{"formula": "bilayer of WSSe (S-W-Se from the bottom) midway between AbA BcB and AbA CaC stacking", "case": "anion positions in capital letters, lowest atomic plane first", "xc": "optB86b-vdW", "remark": "not checked against measurements; sensitive to the choice of valence shells", "total energy referenced to the AbA BcB-stacked structure [meV per unit cell]": 18.54, "vertical separation between the closest atomic planes of neighboring layers [Å]": 3.244}
{"formula": "bilayer of WSSe (S-W-Se from the bottom) on MoSSe (Se-Mo-S from the bottom) in AbA AbA stacking", "case": "stacking listed bottom to top, anions in uppercase, layers strained to a common in-plane lattice constant", "xc": "r²SCAN+rVV10", "remark": "not checked against measurements", "total energy referenced to the AbA BcB-stacked structure [meV per unit cell]": 72.61, "vertical separation between the closest atomic planes of neighboring layers [Å]": 3.713, "ΔV (top vacuum − bottom vacuum) [mV]": -8.8}
{"formula": "stack of two identically oriented MoSe2 monolayers with an interlayer registry halfway between AbA BcB and AbA CaC", "case": "anion sites in capitals, lowest plane first, at a biaxial strain of -4%", "xc": "HSE06-D3(BJ) on r²SCAN+rVV10 geometries", "remark": "not checked against measurements; sensitive to the layer spacing, which this method didn't relax", "total energy referenced to the AbA BcB-stacked structure [meV per unit cell]": 26.44}
{"formula": "a bilayer of MoSSe (S-Mo-Se from the bottom) in AbA AbA stacking", "case": "sites lettered from the bottom, anions in capitals", "xc": "LDA", "remark": "not checked against measurements", "total energy referenced to the AbA BcB-stacked structure [meV per unit cell]": 77.64, "vertical separation between the closest atomic planes of neighboring layers [Å]": 3.714, "ΔV (top vacuum − bottom vacuum) [mV]": 1368.0}
{"formula": "parallel bilayer of WSe2 with its upper layer shifted 1/6 of the cell's long diagonal from AbA AbA stacking", "case": "at +1% biaxial strain, sites lettered from the bottom, anions in capitals, AbA BcB is at 1/3", "xc": "r²SCAN+rVV10", "remark": "not checked against measurements", "total energy referenced to the AbA BcB-stacked structure [meV per unit cell]": 45.13, "vertical separation between the closest atomic planes of neighboring layers [Å]": 3.620, "ΔV (top vacuum − bottom vacuum) [mV]": -8.5}
{"formula": "H-WSTe on WSe2 (bilayer, AbA CaC, Te-W-S bottom to top)", "case": "stacking listed bottom to top, anions in uppercase, layers strained to a common in-plane lattice constant", "xc": "LDA", "remark": "not checked against measurements", "total energy referenced to the AbA BcB-stacked structure [meV per unit cell]": -9.82, "vertical separation between the closest atomic planes of neighboring layers [Å]": 3.252, "ΔV (top vacuum − bottom vacuum) [mV]": -1208.2, "rigid-layer shear mode frequency [cm^-1]": 17.0, "rigid-layer breathing mode frequency [cm^-1]": 25.1}
{"formula": "parallel bilayer of H-MoTe2 midway between AbA BcB and AbA CaC stacking", "case": "anion sites in capitals, lowest plane first, at a biaxial strain of -4%", "xc": "RPA@PBEsol on r²SCAN+rVV10 geometries", "remark": "not checked against measurements; sensitive to the layer spacing, which this method didn't relax", "total energy referenced to the AbA BcB-stacked structure [meV per unit cell]": 15.75}
{"formula": "stack of two identically oriented WS2 monolayers with an interlayer registry halfway between AbA BcB and AbA CaC", "case": "anion sites in capitals, lowest plane first, at a biaxial strain of +2%", "xc": "rev-vdW-DF2", "remark": "not checked against measurements; sensitive to the choice of valence shells", "total energy referenced to the AbA BcB-stacked structure [meV per unit cell]": 16.56, "vertical separation between the closest atomic planes of neighboring layers [Å]": 3.141}